DFT results

Calculations on H2O adsorbed on Ru(0001) precovered with 1.3 dmbd per nm² (1.59 nm² cell, dmbd: 2,3-dimethylbutadiene) with r2SCAN+rVV10//rev-vdW-DF2 (remark: the same calculation in rev-vdW-DF2 missed its lab check on clean surfaces; the clean surface's cell may differ in width) yield a change in adsorption energy from the clean surface (positive if weaker) of 0.05 eV.